Calculated properties

r²SCAN on r²SCAN+rVV10 geometries predicts that a surface Ru atom (bonded to H, 6 Al and 4 Ru, and to C of the adsorbate; 0.1 Å above the adsorbate-free surface's top heavy atom) beside intact adsorbed CoCp2 on clean RuAl(110) (surface coverage 1.00 nm⁻²) (remark: partly dissociated, with a bond stretched by over 18%; may be in another magnetic state; at best metastable, as a reacted form is lower) has a Ru Bader charge (ground state) of -1.56 e and a QTAIM charge of Ru in the presence of the core hole, including the hole's charge of -1.45 e.
r²SCAN gives a Ru atom (bonded to 1 O at 1.93 Å and 9 Ru at 2.55 to 2.77 Å; bonded to the added O; 4.1 Å into the electrode from the electrode's other outer plane) at interstitial O (3.5 Å into the electrode from the electrode's outer plane) in a stack of amorphous SiO2 between Ru(0001) electrodes with 1.1 more O per nm² (remark: one small model of the interface) a Ru Bader charge (ground state) of 0.24 e.
r²SCAN on r²SCAN+rVV10 geometries gives a surface Ru atom (bonded to O and 9 Ru, and to O of the adsorbate; 1.1 Å below the adsorbate-free surface's top heavy atom) beside intact adsorbed 2,2,6,6-tetramethyl-3,5-heptanedione (enol) on Ru(0001), with a quarter layer of O in hcp hollows (2×2) (coverage 0.57 per nm²) a Ru Bader charge (ground state) of 0.31 e and a QTAIM charge of Ru in the presence of the core hole, including the hole's charge of 0.00 e.